Computed values

Formula & Space group & Case & Functional & Result \\
\hline
Sr7GeN6 & Pbcn & C on N's site, site 8d at 0.04 0.4 0.36, in equilibrium with the phases into which the crystal would decompose & r²SCAN with HSE06 band edges & defect formation energy of the +1 charge state for E$_{F}$ at the valence band edge 3.06 eV; defect formation energy of the 0 charge state for E$_{F}$ at the valence band edge 3.83 eV; defect formation energy of the -1 charge state for E$_{F}$ at the valence band edge 5.32 eV \\
(101) MgCu$_{2}$GeTe$_{4}$ surface & I$\bar{4}$2m, no. 121 & top layer a half-occupied layer of Mg, then Te, from the bulk band edges & HSE06 & ionization potential 5.52 eV \\
Y3Co4B4N3 & I4/mmm & (103) surface, ending in half a plane of Y over Y and Co & r2SCAN & E$_{surf}$ 2.76 J/m2 \\
Zr$_{0.125}$Ti$_{0.875}$O$_{2}$ & Pbca, no. 61 & randomly mixed alloy & r2SCAN & heat of formation -3.36 eV per atom \\
(0001) Al$_{2}$NbTi$_{3}$C$_{2}$ surface & P3m1, no. 156 & top layer Al, then Ti, C, Ti, Al and Nb & r2SCAN & electron work function 4.25 eV \\
Bi2Si2O7 & C2/m & Pb on Bi's site & HSE06 & ε(+/-) − E$_{v}$ 0.87 eV; E$_{c}$ − ε(+/-) 2.61 eV \\
antiperovskite Sr3PbO & Pm-3m & (100) surface, ending in half a plane of Sr2O over SrPb & r²SCAN+rVV10 & E$_{surf}$ 0.95 J/m2 \\
ZnPtSr$_{2}$ & R3m, no. 160 & - & r²SCAN+rVV10 & layer strain upon isolation from the bulk 0.6 %; bulk interlayer spacing 7.77 Å; d$_{min}$ (interlayer, atom to atom) 4.56 Å \\